optB86b-vdW on r2SCAN geometries run on Ni3Si (trinickel silicide) (space group Pm-3m), Sc in solid solution, element-rich limits at μi = μi(pure element) or where a vacancy formation energy reaches zero, other compounds neglected (remark: the same calculation in r2SCAN missed its lab check; this route is in doubt) finished: equilibrium activation energy for diffusion by the Ni vacancy mechanism, relative to its most stable site (Ni-rich limit) = 3.92 eV, activation energy for Ni-vacancy-mediated diffusion at equilibrium under Si-rich conditions, referenced to the most stable site = 1.68 eV